r2SCAN+rVV10 with HSE06 band edges run on P-3m1 ZrS2(0001) on P21/c LaTaO4(011) finished: valence offset (film less substrate) = 1.63 eV, conduction offset (film less substrate) = -1.70 eV
r2SCAN+rVV10 with HSE06 band edges run on Rh(111) (Fm-3m) deposited on TiS2(0001) (P-3m1) (remark: this method failed a lab check: a barrier's change between two metals on one substrate) finished: electron barrier = 0.260 eV, hole barrier = 0.355 eV
r2SCAN+rVV10 with HSE06 band edges run on Ba3In2O6(001) (I4/mmm) on a NaI(100) (Fm-3m) substrate finished: valence offset (film less substrate) = 0.345 eV, conduction offset (film less substrate) = -2.01 eV
r2SCAN+rVV10 with HSE06 band edges run on GaS(0001) (P63/mmc) on a Cu2O(111) (Pn-3m) substrate finished: valence offset (film less substrate) = -0.953 eV, conduction offset (film less substrate) = -0.628 eV
r2SCAN+rVV10 run on InGaO3(0001) (P63/mmc)/LaGaO3(110) (Pnma) interface finished: work of separation = 1.97 J/m², shortest distance across = 1.85 Å, interface dipole = 1.49 eV
r2SCAN+rVV10 run on YH2(111) (Fm-3m)/GaN(0001)A (P63mc) interface (remark: this method failed a lab check: work of separation) finished: work of separation = 2.70 J/m²
r2SCAN+rVV10 run on RuAl(110)/Hf-ended orthorhombic perovskite-structured SrHfO3(101) (remark: this method failed a lab check: a work of adhesion's change between two substrates) finished: work of separation = 1.68 J/m², work of adhesion (at most twice the metal's surface energy) = 1.68 J/m², contact angle = 112 degrees
r2SCAN+rVV10 run on Al(100) (Fm-3m)/SiS2(010) (Ibam) interface (remark: this method failed a lab check: work of separation) finished: work of separation = 0.232 J/m²
r²SCAN run on TiGe2/AlGaAs2(001) interface finished: interface energy = 0.897 J/m²
r2SCAN+rVV10 with HSE06 band edges run on Fm-3m Cu(100) on Pm-3m SrTiO3(100), fit 2 (remark: this method failed a lab check: a barrier's change between two metals on one substrate) finished: electron barrier = 0.254 eV, hole barrier = 3.08 eV
r2SCAN+rVV10 run on NaF(100) (Fm-3m)/TmNiSb(110) (F-43m) interface, coincidence cell 2 finished: work of separation = 0.664 J/m², shortest distance across = 2.23 Å, interface dipole = -2.56 eV
r2SCAN+rVV10 with HSE06 band edges run on RbH(100) (Fm-3m) on a ZrSe3(001) (P21/m) substrate finished: valence offset (film less substrate) = 0.128 eV, conduction offset (film less substrate) = 3.08 eV